{"formula": "TaW7", "sg": "R-3m", "case": "neutral W monovacancy (site 3 of 3), 32 atoms/cell", "xc": "GGA-PBEsol", "electronic DOS in a window of about ±0.4 eV centered on the Fermi energy [states/eV per atom]": 0.488}
{"formula": "Ca6Cu2N4SO", "sg": "I4/mmm", "xc": "HSE", "electronic DOS in a window of about ±0.4 eV centered on the Fermi energy [states/eV per atom]": 0.373}
{"formula": "Sc4C2SSe", "sg": "P-6m2", "xc": "HSE", "electronic DOS in a window of about ±0.4 eV centered on the Fermi energy [states/eV per atom]": 0.030}
{"formula": "Ir5RhPt2Al8", "sg": "Fmmm", "xc": "GGA-PBEsol", "electronic DOS in a window of about ±0.4 eV centered on the Fermi energy [states/eV per atom]": 0.249, "maximum phonon frequency at Γ (simulation cell) [cm-1]": 342.2, "formation energy referenced to the Pmmm phases of Rh3PtAl4 and Ir3PtAl4 [meV atom⁻¹]": 0.611}